Simulation summary

crystal; space group; functional; result
PbMnF6; R-3m; PBEsol; "VRH shear modulus G 19.75 GPa; Hill Young's modulus E_H 53.85 GPa; C11 80.89 GPa; C12 55.81 GPa; C13 46.40 GPa; C33 143.4 GPa"
Ag2GaBTeSe3; P1; PET-OMAD-S+D3(BJ) (machine-learned potential); "VRH shear modulus G 21.06 GPa; Hill Young's modulus E_H 56.54 GPa; highest Γ-point phonon frequency of the simulation cell 576.4 cm⁻¹; mixing energy relative to Ag2GaBSe4 and Ag2GaBTe4 in the I-4 structure 0.628 meV atom⁻¹; ν_H 0.343; polycrystalline longitudinal sound velocity 3.712 km/s"
RhCu2Al3; Cmmm; MACE-MPA-0 (machine-learned potential); "VRH shear modulus G 40.41 GPa; Hill Young's modulus E_H 111.3 GPa; ν_H 0.377; polycrystalline longitudinal sound velocity 5.613 km/s; transverse elastic wave velocity in the polycrystal 2.493 km/s; θ_D from elastic constants 354.1 K"
Cd2Mg2SSe3; Amm2; PET-MAD-S 1.6 (machine-learned potential); "VRH shear modulus G 17.35 GPa; Hill Young's modulus E_H 46.69 GPa; ν_H 0.346; polycrystalline longitudinal sound velocity 4.165 km/s; transverse elastic wave velocity in the polycrystal 2.023 km/s; θ_D from elastic constants 226.8 K"
AcZn2PN4; I-42m; PET-MAD-S 1.6+D3(BJ) (machine-learned potential); "VRH shear modulus G 69.96 GPa; Hill Young's modulus E_H 184.4 GPa; C11 277.2 GPa; C12 137.3 GPa; C13 132.8 GPa; C33 189.1 GPa"
CsRb5Au4I2; C2; PBEsol; "VRH shear modulus G 4.80 GPa; Hill Young's modulus E_H 12.53 GPa; highest Γ-point phonon frequency of the simulation cell 94.89 cm⁻¹; mixing energy relative to Cs3Au2I and Rb3Au2I in the Immm structure 0.615 meV atom⁻¹; ν_H 0.304; polycrystalline longitudinal sound velocity 1.846 km/s"
Au3VTe4; P-43m; PET-OMAD-S+D3(BJ) (machine-learned potential); "VRH shear modulus G 11.06 GPa; Hill Young's modulus E_H 28.88 GPa; C11 40.62 GPa; C12 16.88 GPa; C44 10.55 GPa; ν_H 0.306"
CsNaLi2Se2; P4mm; PET-MAD-S 1.6 (machine-learned potential); "VRH shear modulus G 10.96 GPa; Hill Young's modulus E_H 27.94 GPa; C11 44.28 GPa; C12 4.41 GPa; C13 13.93 GPa; C33 33.03 GPa"
Cd2HgZn2Te5; R3m; PET-OMAD-S+D3(BJ) (machine-learned potential); "VRH shear modulus G 15.71 GPa; Hill Young's modulus E_H 42.47 GPa; C11 68.52 GPa; C12 38.63 GPa; C13 32.79 GPa; C33 85.89 GPa"
VRuTaO6; P42nm; MACE-MPA-0 (machine-learned potential); "VRH shear modulus G 75.59 GPa; Hill Young's modulus E_H 201.2 GPa; C11 250.3 GPa; C12 189.8 GPa; C13 150.9 GPa; C33 296.6 GPa"
BaGeTeO6; P-6c2; PBEsol; "VRH shear modulus G 44.76 GPa; Hill Young's modulus E_H 117.1 GPa; C11 212.8 GPa; C12 104.6 GPa; C13 51.87 GPa"
MgCd3STe3; P3m1; MACE-MPA-0 (machine-learned potential); "VRH shear modulus G 12.24 GPa; Hill Young's modulus E_H 32.98 GPa; C11 53.77 GPa; C12 29.86 GPa; C13 23.59 GPa; C33 62.45 GPa"
Hf2TiNbN4; P2/m; MACE-MPA-0 (machine-learned potential); "VRH shear modulus G 119.9 GPa; Hill Young's modulus E_H 313.3 GPa; ν_H 0.307; polycrystalline longitudinal sound velocity 6.423 km/s; transverse elastic wave velocity in the polycrystal 3.390 km/s; θ_D from elastic constants 507.0 K"
MgY3O; Pm-3m; r²SCAN; "VRH shear modulus G 53.53 GPa; Hill Young's modulus E_H 129.6 GPa; C11 133.2 GPa; C12 45.11 GPa; C44 60.96 GPa; ν_H 0.210"
Ga3P2As; Pmn21; PBEsol; "VRH shear modulus G 49.75 GPa; Hill Young's modulus E_H 123.5 GPa; ν_H 0.241; Vickers hardness predicted by an empirical model 7.513 GPa; polycrystalline longitudinal sound velocity 5.644 km/s"
Cu2CdSnTeS3; Cm; PBEsol; "VRH shear modulus G 23.08 GPa; Hill Young's modulus E_H 62.12 GPa; highest Γ-point phonon frequency of the simulation cell 318.6 cm⁻¹; mixing energy relative to Cu2CdSnTe4 and Cu2CdSnS4 in the I-42m structure 24.63 meV atom⁻¹; ν_H 0.346; polycrystalline longitudinal sound velocity 4.283 km/s"